{"compound": "MnS", "space_group": "Cmc2_1", "system": "N(S) center, 1 in every 16 substituted", "method": "DFT-HSE06", "calculated widest gap near the Fermi level [eV]": 0.866, "calculated gap between filled and empty levels [eV]": 0.551, "net spin moment of the cell [μB]": 1, "largest spin moment on one atom [μB]": 4.082}
{"compound": "WMoS2Se2", "system": "As substituting for S (next to 2 Mo and 1 W) in a sheet, 1 in 12", "method": "DFT (LDA)", "calculated widest gap near the Fermi level [eV]": 1.459, "calculated gap between filled and empty levels [eV]": 0.000}